Calculated properties

| formula | symmetry | case | method | remark | result | measured |
|---|---|---|---|---|---|---|
| cubic Y₂IrNi | Fm3̄m, no. 225 | Zr replacing Y, 1 in 16 | r²SCAN | - | lattice parameter a 6.776 angstrom; average distance from the dopant site to its 8 nearest neighbors 2.780 angstrom; per-atom volume change ΔV/V0 -0.696 % | - |
| Au3Sb2 | Pbam | - | r²SCAN | - | lattice parameter a 6.995 angstrom; length of lattice vector b 8.488 angstrom; length of lattice vector c 4.208 angstrom; calculated density 11.09 g cm⁻³; mean nearest-neighbour (NN) spacing 2.667 angstrom; minimum interatomic distance 2.663 angstrom | - |
| Y3Tl | R-3m | under +0.75% of biaxial strain in the (111) plane | GGA-PBEsol | - | lattice parameter a 6.816 angstrom; length of lattice vector c 8.251 angstrom | - |
| rhombohedral CaMgSc₄O₈ | R3m, no. 160 | Zr replacing Sc (4-fold site), 1 in 16 | r²SCAN | - | lattice parameter a 6.270 angstrom; length of lattice vector c 15.55 angstrom; average distance from the dopant site to its 4 nearest neighbors 2.007 angstrom; per-atom volume change ΔV/V0 0.290 % | - |
| monoclinic In₂Ga₅P₃Sb₄ | Cm, no. 8 | N replacing P (next to 4 In), 1 in 9 | r²SCAN | - | lattice parameter a 7.266 angstrom; length of lattice vector b 4.191 angstrom; length of lattice vector c 24.09 angstrom; average distance from the dopant site to its 4 nearest neighbors 2.249 angstrom; per-atom volume change ΔV/V0 -2.217 % | - |
| monoclinic IrSbP | P2₁/c, no. 14 | - | r²SCAN | - | lattice parameter a 6.246 angstrom; length of lattice vector b 6.193 angstrom; length of lattice vector c 6.267 angstrom; calculated density 10.22 g cm⁻³; mean nearest-neighbour (NN) spacing 2.423 angstrom; lattice parameter β (conventional cell) 112.4 deg | - |
| orthorhombic NaCaClBr₂ | Cmcm, no. 63 | - | r²SCAN | - | lattice parameter a 4.140 angstrom; length of lattice vector b 13.42 angstrom; length of lattice vector c 10.02 angstrom; calculated density 3.081 g cm⁻³; mean nearest-neighbour (NN) spacing 2.820 angstrom; minimum interatomic distance 2.757 angstrom | - |
| MgAg2Ga5 | Pbam | Zn substituting for Ga (site 2 of 3), 1 in 20 | GGA-PBEsol | - | lattice parameter a 5.449 angstrom; length of lattice vector b 13.19 angstrom; length of lattice vector c 3.864 angstrom; average distance from the dopant site to its 12 nearest neighbors 2.884 angstrom; per-atom volume change ΔV/V0 -0.541 % | - |
| monoclinic Sr₂Bi₂O₅ | P2₁/c, no. 14 | Sb replacing Bi, 1 in 8 | r²SCAN | - | lattice parameter a 7.158 angstrom; length of lattice vector b 7.043 angstrom; length of lattice vector c 6.277 angstrom; average distance from the dopant site to its 4 nearest neighbors 2.155 angstrom; per-atom volume change ΔV/V0 -0.463 % | - |
| hexagonal ScNi₆Ge₄ | P6̄m2, no. 187 | Ga replacing Ge (9-fold site), 1 in 12 | r²SCAN | - | lattice parameter a 6.748 angstrom; length of lattice vector c 3.638 angstrom; average distance from the dopant site to its 9 nearest neighbors 2.389 angstrom; per-atom volume change ΔV/V0 -0.001 % | - |
| tetragonal Cs₃RbTe₂ | P4̄m2, no. 115 | Br replacing Te, 1 in 8 | r²SCAN | - | lattice parameter a 6.284 angstrom; length of lattice vector c 8.871 angstrom; average distance from the dopant site to its 8 nearest neighbors 3.923 angstrom; per-atom volume change ΔV/V0 0.430 % | - |
| tetragonal U₂Cu₄As₅ | I4/mmm, no. 139 | - | GGA-PBEsol | - | lattice parameter a 3.938 angstrom; length of lattice vector c 23.82 angstrom; calculated density 9.933 g cm⁻³; mean nearest-neighbour (NN) spacing 2.584 angstrom; minimum interatomic distance 2.405 angstrom | - |
| Hg5ZnS3Se3 | P3m1 | P substituting for Se (site 1 of 3), 1 in 9 | r²SCAN | - | lattice parameter a 4.186 angstrom; length of lattice vector c 20.83 angstrom; average distance from the dopant site to its 4 nearest neighbors 2.447 angstrom; per-atom volume change ΔV/V0 -1.031 % | - |
| HfRuNiZn | Pmmm | Li substituting for Ni, 1 in 8 | r²SCAN | - | lattice parameter a 3.394 angstrom; length of lattice vector b 4.059 angstrom; length of lattice vector c 4.173 angstrom; average distance from the dopant site to its 12 nearest neighbors 2.775 angstrom; per-atom volume change ΔV/V0 0.700 % | - |
| trigonal Mg₂SiO₄ | P3̄m1, no. 164 | Ru replacing Mg (site 1 of 2), 1 in 8 | HSE | - | lattice parameter a 5.944 angstrom; length of lattice vector c 4.772 angstrom; average distance from the dopant site to its 6 nearest neighbors 2.216 angstrom; per-atom volume change ΔV/V0 -0.145 % | - |
| orthorhombic La₂GaSi₅ | Amm2, no. 38 | - | r²SCAN | doubtful: the k-mesh, or the interpolation on it, may be too coarse | lattice parameter a 4.613 angstrom; length of lattice vector b 6.360 angstrom; length of lattice vector c 11.05 angstrom | - |
| tetragonal TiW₂Mn | P4/nmm, no. 129 | - | r²SCAN | - | lattice parameter a 4.344 angstrom; length of lattice vector c 6.181 angstrom; calculated density 13.40 g cm⁻³; mean nearest-neighbour (NN) spacing 2.632 angstrom; minimum interatomic distance 2.599 angstrom | - |
| RhCoAl2 | Fm-3m | Ru substituting for Co, 1 in 8 | r²SCAN | - | lattice parameter a 5.836 angstrom; average distance from the dopant site to its 8 nearest neighbors 2.541 angstrom; per-atom volume change ΔV/V0 0.931 % | - |
| monoclinic Ca₃V₂O₈ | C2/m, no. 12 | - | HSE | - | lattice parameter a 9.977 angstrom; length of lattice vector b 5.523 angstrom; length of lattice vector c 6.791 angstrom; calculated density 3.401 g cm⁻³; mean nearest-neighbour (NN) spacing 1.834 angstrom; lattice parameter β (conventional cell) 114.0 deg | Ca3V2O8 (II, trigonal, R3c): density 3.177 g/cm³ (X-ray) |
| TiWRu3Co3 | P4mm | Zr substituting for Ti, 1 in 4 | r²SCAN | - | lattice parameter a 3.714 angstrom; length of lattice vector c 7.449 angstrom; average distance from the dopant site to its 12 nearest neighbors 2.723 angstrom; per-atom volume change ΔV/V0 1.296 % | - |
| orthorhombic MgS | Pmmn, no. 59 | Au replacing Mg (site 2 of 2), 1 in 24 | HSE | - | lattice parameter a 4.071 angstrom; length of lattice vector b 12.44 angstrom; length of lattice vector c 5.805 angstrom; average distance from the dopant site to its 4 nearest neighbors 2.531 angstrom; per-atom volume change ΔV/V0 -0.042 % | - |
| Zn3Mo2O9 | P21/m | Ag substituting for Mo (site 2 of 2), 1 in 4 | r²SCAN | - | lattice parameter a 7.732 angstrom; length of lattice vector b 7.052 angstrom; length of lattice vector c 8.394 angstrom; average distance from the dopant site to its 4 nearest neighbors 1.935 angstrom; per-atom volume change ΔV/V0 -2.302 % | - |
| trigonal Mg₃LaAl₈ | P3, no. 143 | - | r²SCAN | - | lattice parameter a 5.556 angstrom; length of lattice vector c 8.763 angstrom | - |
| rhombohedral BaCu₂Si | R3̄m, no. 166 | - | r²SCAN | - | lattice parameter a 4.167 angstrom; length of lattice vector c 16.93 angstrom | - |